Computed values

We ran a fit to the RPA's screening (on r2SCAN's bands) on m-lanthanum vanadate and found that its screening wavenumber is 1.39 Å⁻¹.
When TlLaP2S6 (space group P21/c) is calculated with HSEsol, the V/N is 24 Å³/atom.
When the (221) surface of Cu16Zn8SnGe7S32 (space group P-42m) is calculated with r2SCAN (remark: may be polar), the surface energy σ is 0.6 J m⁻².
We ran RPBE on the Ni3CoSi4(011) surface (space group Pm) and found that its energy of hydrogen adsorption with the revised Perdew–Burke–Ernzerhof (RPBE) functional is -0.51 eV.